Formula, Symmetry, System, Functional, Remark, Result
monoclinic Ni3Cu7, Cm, -, EAM (force field), -, G_VRH 56.17 GPa; VRH Young's modulus 148.1 GPa; Voigt-Reuss-Hill Poisson ratio ν_VRH 0.318; aggregate compressional wave velocity VP 4.894 km s⁻¹; transverse elastic wave velocity in the polycrystal 2.529 km s⁻¹; elastic Debye temperature θD 370.9 K
MnFePt2Ni4, P-4m2, -, PBEsol+DMFT, -, calculated electronic band gap 0.00 eV
NbMo2SiC4, P3m1, P3m1 order with 20% unlike pairs, mBEEF, -, DOS within ~0.4 eV of EF 0.465 states/eV per atom
monoclinic LaAlSe2, Cm, at 3 GPa, HSE06, -, optical absorption threshold at 10 per micron 1.671 eV; reflectivity at 589 nm 36.12 %; real part of the complex refractive index at 589 nm 3.836; extinction coefficient at 589 nm 0.797; real part of the complex refractive index at 193 nm 2.458; extinction coefficient at 193 nm 2.189
monoclinic LiCuGa2Se2S2, C2, -, PBEsol+D3, -, calculated Eg^dir 1.522 eV
orthorhombic LiAg2TaSe4, Ima2, -, PBEsol, -, formation energy per atom -0.37 eV per atom
ScAgNiGa, P-6m2, -, LDA, doubtful: it includes the strain energy of another functional's geometry, energy difference ΔE with respect to the P63mc phase 5.95 meV per atom
cubic MoPtAgAl, F-43m, -, HSE06, without LO-TO splitting, maximum zone-center phonon frequency (no LO-TO splitting) 244 cm⁻¹